Crystal; System; Functional; E(0/2-) - E_VBM [eV]; E_CBM - E(0/2-) [eV]
diamond-cubic Ge; boron on a lattice site adjacent to fluorine in an interstitial position (B_Ge–F_i); HSE06; 0.65; 0.10